First-principles data

compound  theory  remark  result
AlInP₂ (100) [zincblende (110)] covered by ferroelectric orthorhombic HfO₂ (110)  r2SCAN+rVV10  -  interface separation energy 1.33 J m-2; d_min (film–substrate) 1.72 Å; interface dipole Δ -2.09 eV
BaGeO₃ (001) covered by InVO₄ (010)  r2SCAN+rVV10  -  interface separation energy 0.86 J m-2; d_min (film–substrate) 2.16 Å; interface dipole Δ 3.37 eV
NiAl (110)/RuB₂ (110) interface  r2SCAN+rVV10  -  work of interfacial separation per unit area 3.49 J m-2; metal–substrate work of adhesion Wa (not exceeding 2σ_metal) 3.49 J m-2; Young–Dupré contact angle 42 degrees; equilibrium interfacial distance d0 1.57 Å
ZnTe (110) covered by ZnF₂ (110)  r2SCAN+rVV10  -  interface separation energy 0.29 J m-2; d_min (film–substrate) 2.14 Å; interface dipole Δ 0.53 eV
Sr₂ZnN₂ (110) covered by Bi₂O₂Se (112)  r2SCAN+rVV10  -  interface separation energy 1.14 J m-2; d_min (film–substrate) 2.26 Å; interface dipole Δ 0.98 eV
CaPdF₆ (123̄2) covered by SiC (110) [F4̄3m]  r2SCAN+rVV10  -  interface separation energy 3.61 J m-2; d_min (film–substrate) 1.46 Å; interface dipole Δ -1.23 eV
Ni₃Sn₄ (001) covered by SrSn₂As₂ (0001)  r2SCAN+rVV10  -  interface separation energy 0.92 J m-2; d_min (film–substrate) 2.53 Å; ΔΦ (SrSn₂As₂ relative to Ni₃Sn₄) -0.69 eV
Ni(111) on BaO(110) (rock salt structure)  r2SCAN+rVV10  this method failed a lab check: a work of adhesion's change between two substrates  work of interfacial separation per unit area 1.31 J m-2; metal–substrate work of adhesion Wa (not exceeding 2σ_metal) 1.31 J m-2; Young–Dupré contact angle 118 degrees
Cr₂AlC (0001) covered by Ca (111)  r2SCAN+rVV10  -  interface separation energy 2.37 J m-2; d_min (film–substrate) 2.83 Å; ΔΦ (Ca relative to Cr₂AlC) -1.52 eV
CaF₂ (111) covered by CuTe (001)  r2SCAN+rVV10  this method failed a lab check: work of separation  interface separation energy 0.26 J m-2
MgAl₂O₄ (111) covered by MgB₉N (0001)  r2SCAN+rVV10  -  interface separation energy 3.02 J m-2; d_min (film–substrate) 1.62 Å; interface dipole Δ 3.76 eV
Ir (001)/Nb₂O₅ (111) interface  r2SCAN+rVV10  this method failed a lab check: a work of adhesion's change between two substrates  work of interfacial separation per unit area 1.28 J m-2; metal–substrate work of adhesion Wa (not exceeding 2σ_metal) 1.28 J m-2; Young–Dupré contact angle 130 degrees